Computed values

Task: estimate the GGA-PBEsol result for Al2GaSb3 in I-4m2, no. 119 (at a pressure of 1 GPa).
Answer: average volume per atom 28.6 Å³/atom